Computed values

Calculations on Pt6CrHf [P4/mmm, tetragonal] with WC yield a total magnetic moment per atom of 0.4 Bohr magnetons per atom.